DFT results

compound, case, functional, remark, result
amorphous Si3N4 with 4.3 F and 4.3 NH per nm², surface N atom (bonded to 3 Si; 2.1 Å below the surface's top heavy atom; one of 11 alike), r²SCAN ΔSCF on r²SCAN+rVV10 geometries, "its lab check passed, but had no case like this; one small patch, and a learned potential made the glass; the surface is metastable, as it has a lower form", N 1s core-electron binding energy (CEBE) relative to vacuum after calibration to a single measured line 403.18 eV; EB(N 1s) − EB(substrate N 1s) 0.36 eV; initial-state term of ΔEB(N 1s) relative to the substrate line 0.23 eV; N 1s final-state shift vs. the substrate line 0.13 eV
(101)-oriented α-cristobalite SiO2 with 4.9 × 10¹⁴ surface F atoms/cm², "N atom (bonded to 2 C and Si, and to Si of the surface) of intact adsorbed SiMe3(NMe2), adsorption density 0.61 nm⁻²", PBEsol ΔSCF on r²SCAN+rVV10 geometries, "its lab check passed, but had no case like this", binding energy Eb of the nitrogen 1s level with respect to the vacuum level of the surface without adsorbates (calibrated to one measured line) 405.90 eV
amorphous HfO2 surface with OH at an areal density of 6.7 nm⁻², "N atom (bonded to 2 C and Si) of intact adsorbed SiH3(NiPr2), adsorption density 0.84 nm⁻²", PBEsol ΔSCF on r²SCAN+rVV10 geometries, "its lab check passed, but had no case like this; one small patch, and a learned potential made the glass", binding energy Eb of the nitrogen 1s level with respect to the vacuum level of the surface without adsorbates (calibrated to one measured line) 403.06 eV
clean Si(100)-p(2×2) with buckled dimers, "N atom (bonded to H and 2 C, and to Si of the surface) of intact adsorbed HNEt2, adsorption density 0.85 nm⁻²", r²SCAN ΔSCF on r²SCAN+rVV10 geometries, -, binding energy Eb of the nitrogen 1s level with respect to the vacuum level of the surface without adsorbates (calibrated to one measured line) 406.05 eV
clean α-Al2O3(0001), "N atom (in C8H24N4Ta; bonded to 2 C and Ta; one of 2 alike) of reacted Ta(NMe2)5 (split into C8H24N4Ta (on Al and O) and C2H6N (on Al)), adsorption density 0.73 nm⁻²", HSE06 ΔSCF on r²SCAN+rVV10 geometries, "its lab check passed, but had no case like this; other products may be lower", binding energy Eb of the nitrogen 1s level with respect to the vacuum level of the surface without adsorbates (calibrated to one measured line) 403.93 eV
clean AlN(10-10), "surface N atom (bonded to 3 Al, and to Ga of the adsorbate; 0.1 Å above the adsorbate-free surface's top heavy atom; one of 2 alike) beside reacted GaMe3 (split into CH3Ga (on Al and N) and 2 × CH3 (on Al)), adsorption density 1.08 nm⁻²", HSE06 ΔSCF on r²SCAN+rVV10 geometries, "its lab check passed, but had no case like this; other products may be lower", binding energy Eb of the nitrogen 1s level with respect to the vacuum level of the surface without adsorbates (calibrated to one measured line) 401.29 eV; EB(N 1s) − EB(substrate N 1s) 0.16 eV
amorphous InGaZnO4 with 6.9 OH per nm², "N atom (bonded to 2 C and Ta, and to Ga of the surface) of intact adsorbed Ta(NMe2)5, coverage 0.86 per nm²", HSE06 ΔSCF on r²SCAN+rVV10 geometries, "its lab check passed, but had no case like this; one small patch, and a learned potential made the glass; the surface is metastable, as it has a lower form; at best metastable, as a reacted form is lower", binding energy Eb of the nitrogen 1s level with respect to the vacuum level of the surface without adsorbates (calibrated to one measured line) 403.07 eV
clean TiN(100), "surface N atom (bonded to 5 Ti, and to C of the adsorbate; 0.3 Å above the adsorbate-free surface's top heavy atom) beside intact adsorbed CF3COOH, adsorption density 0.86 nm⁻²", RPBE ΔSCF on r²SCAN+rVV10 geometries, "its lab check passed, but had no case like this; at best metastable, as a reacted form is lower", "N 1s core-level binding energy (CLBE, Fermi-level reference, aligned to one measured peak) 397.64 eV; EB(N 1s) − EB(substrate N 1s) 0.42 eV"
Ru(0001) with a quarter monolayer of atomic oxygen adsorbed at hcp hollows in a (2×2) arrangement, "N atom (bonded to 2 C) of intact adsorbed 1,2,4-triazole, adsorption density 0.99 nm⁻²", PBEsol ΔSCF on r²SCAN+rVV10 geometries, "its lab check passed, but had no case like this", "N 1s core-level binding energy (CLBE, Fermi-level reference, aligned to one measured peak) 398.82 eV"